When Pb2ZrSnO6 in Pm is calculated with SevenNet-l3i5 (machine-learned potential), the lowest optical phonon frequency at Γ (imaginary shown as negative) is -52.97 1/cm.

We ran DFT (LDA) on CdHgSSe in I-4m2 and found that its enthalpy of formation is -0.42 eV atom⁻¹.

We ran DFT-PBEsol on Au2SnSb2 in R-3m (+3% biaxial strain in the (0001) plane) and found that its atomic volume is 23.8 Å^3/atom.

When Ni3N2 in R-3c (constrained to the Cr3N2 lattice) is calculated with DFT-r2SCAN, the density of electronic states g(E) within roughly 0.2 eV on either side of the Fermi level is 1.049 states/eV per atom.

When SnTiSSe3 in Pm is calculated with r²SCAN+rVV10, the computed E_gap is 0.00 eV.

When Cs2Hg2S3 in C2/m is calculated with GW (G0W0@r²SCAN), the computed minimum direct energy gap is 1.700 eV.

When neptunium disilicide in C2/c (uniaxially strained by +2.4% along [010]) is calculated with DFT-PBEsol, the density of electronic states g(E) within roughly 0.4 eV on either side of the Fermi level is 1.867 states/eV per atom, the maximum site-projected spin moment is 3.349 μB, the E(ε) − E(0) is 7.065 meV/atom and the tension-positive uniaxial stress is 4.883 GPa.

When ScNiGa in P-62m (uniaxially strained by -3% along [1-100]) is calculated with vdW-DF2 (remark: doubtful), the density of electronic states g(E) within roughly 0.2 eV on either side of the Fermi level is 0.718 states/eV per atom.

We ran vdW-DF-C09 on MnIr3Al2 in P-3m1 (remark: doubtful: it includes the strain energy of another functional's geometry) and found that its enthalpy of formation is -0.69 eV atom⁻¹.

When orthorhombic copper cadmium germanium sulfide ((010) in-plane biaxial strain of +1%) is calculated with CAM-B3LYP, the computed minimum direct energy gap is 4.513 eV. In experiments on unstrained Cu2CdGeS4 (wurtz-stannite, Pmn21), the band gap is 2.0 eV (300 K, average or recommended value).

We ran DFT-PBEsol on In3GaTe3Se in Cm (uniaxially strained by -1.5% along [010]) and found that its atomic volume is 26.8 Å^3/atom.

When Ga2Al2BAs5 in R3m (uniaxially strained by -1.2% along [0001]) is calculated with SevenNet-0 (machine-learned potential), the atomic volume is 21.3 Å^3/atom.